Calculated properties

Formula	Symmetry	Theory	Result
Be3Ni2Co	Cmmm	r²SCAN	mean Bader atomic volume of cobalt 15.8 Å3; mean Bader atomic volume of nickel 15.0 Å3; mean Bader atomic volume of beryllium 1.9 Å3
In2Pd9Nb	P4/mmm	r²SCAN	mean Bader atomic volume of niobium 12.6 Å3; mean Bader atomic volume of palladium 16.3 Å3; mean Bader atomic volume of indium 14.8 Å3
CaAsO3	P1	r²SCAN	mean Bader atomic volume of calcium 12.5 Å3; mean Bader atomic volume of arsenic 11.5 Å3; mean Bader atomic volume of oxygen 16.1 Å3
Ru5Pt	P-62m	r²SCAN	mean Bader atomic volume of ruthenium 13.4 Å3; mean Bader atomic volume of platinum 15.7 Å3
Ga2CoFe5	Pbam	r²SCAN	mean Bader atomic volume of iron 11.7 Å3; mean Bader atomic volume of cobalt 12.1 Å3; mean Bader atomic volume of gallium 13.0 Å3
Ag3K2FrSb2	R-3m	r²SCAN+rVV10	mean Bader atomic volume of francium 43.1 Å3; mean Bader atomic volume of potassium 22.4 Å3; mean Bader atomic volume of silver 27.9 Å3; mean Bader atomic volume of antimony 43.1 Å3
C10H17Cl3CuN4O	P-1	r²SCAN+rVV10	mean Bader atomic volume of nitrogen 12.0 Å3; mean Bader atomic volume of hydrogen 5.5 Å3; mean Bader atomic volume of copper 12.3 Å3; mean Bader atomic volume of carbon 9.6 Å3; mean Bader atomic volume of oxygen 19.2 Å3; mean Bader atomic volume of chlorine 30.9 Å3
YTiIrO6	C2/c	r²SCAN	mean Bader atomic volume of yttrium 12.8 Å3; mean Bader atomic volume of titanium 6.8 Å3; mean Bader atomic volume of iridium 11.3 Å3; mean Bader atomic volume of oxygen 13.3 Å3
BaTeSe2	C222	r²SCAN+rVV10	mean Bader atomic volume of barium 27.8 Å3; mean Bader atomic volume of tellurium 39.0 Å3; mean Bader atomic volume of selenium 34.8 Å3
Ir2LuK3O9	P6_3/mmc	r²SCAN	mean Bader atomic volume of potassium 18.0 Å3; mean Bader atomic volume of lutetium 11.6 Å3; mean Bader atomic volume of iridium 10.7 Å3; mean Bader atomic volume of oxygen 14.1 Å3
TaO2	I4_1/amd	r²SCAN	mean Bader atomic volume of tantalum 10.1 Å3; mean Bader atomic volume of oxygen 12.6 Å3
Bi2NbZr6	P-62m	r²SCAN	mean Bader atomic volume of zirconium 19.1 Å3; mean Bader atomic volume of niobium 28.1 Å3; mean Bader atomic volume of bismuth 33.0 Å3
C4H7ClN2Na2O4S	Imma	r²SCAN+rVV10	mean Bader atomic volume of chlorine 33.1 Å3
GaCuPd4P	P4/mmm	r²SCAN	mean Bader atomic volume of palladium 16.0 Å3; mean Bader atomic volume of copper 11.5 Å3; mean Bader atomic volume of gallium 12.1 Å3; mean Bader atomic volume of phosphorus 12.8 Å3
Ho2(CO3)(OH)4	P2_1/c	r²SCAN+rVV10	mean Bader atomic volume of holmium 12.6 Å3; mean Bader atomic volume of hydrogen 2.4 Å3; mean Bader atomic volume of carbon 3.3 Å3; mean Bader atomic volume of oxygen 14.4 Å3
CuCeKTe3	Cmcm	r²SCAN+rVV10	mean Bader atomic volume of potassium 21.9 Å3; mean Bader atomic volume of cerium 20.7 Å3; mean Bader atomic volume of copper 16.5 Å3; mean Bader atomic volume of tellurium 43.7 Å3
Ru2CuSr6O12	C2/m	r²SCAN+U	mean Bader atomic volume of strontium 16.5 Å3; mean Bader atomic volume of copper 8.2 Å3; mean Bader atomic volume of ruthenium 9.4 Å3; mean Bader atomic volume of oxygen 13.7 Å3
InMnLaTe3	Cmcm	r²SCAN+rVV10	mean Bader atomic volume of lanthanum 23.3 Å3; mean Bader atomic volume of manganese 16.1 Å3; mean Bader atomic volume of indium 31.0 Å3; mean Bader atomic volume of tellurium 44.5 Å3
HgCsBr2F	P2_1/m	r²SCAN+rVV10	mean Bader atomic volume of cesium 36.1 Å3; mean Bader atomic volume of mercury 22.5 Å3; mean Bader atomic volume of bromine 36.6 Å3; mean Bader atomic volume of fluorine 16.5 Å3
UTl2K3S6	P-1	r²SCAN+rVV10	mean Bader atomic volume of potassium 21.3 Å3; mean Bader atomic volume of thallium 26.7 Å3; mean Bader atomic volume of uranium 17.9 Å3; mean Bader atomic volume of sulfur 31.7 Å3
PdMg11La	C2/m	r²SCAN	mean Bader atomic volume of lanthanum 29.3 Å3; mean Bader atomic volume of magnesium 15.1 Å3; mean Bader atomic volume of palladium 69.5 Å3
MoLiKCl6	Cc	r²SCAN+U+rVV10	mean Bader atomic volume of potassium 21.6 Å3; mean Bader atomic volume of lithium 3.5 Å3; mean Bader atomic volume of molybdenum 12.4 Å3; mean Bader atomic volume of chlorine 32.5 Å3
TiMn2S4	Imma	r²SCAN	mean Bader atomic volume of manganese 12.4 Å3; mean Bader atomic volume of titanium 9.1 Å3; mean Bader atomic volume of sulfur 25.5 Å3
Cu2ZnSiTe2Se2	Fmm2	r²SCAN	mean Bader atomic volume of copper 15.9 Å3; mean Bader atomic volume of zinc 16.2 Å3; mean Bader atomic volume of silicon 13.5 Å3; mean Bader atomic volume of tellurium 34.9 Å3; mean Bader atomic volume of selenium 29.6 Å3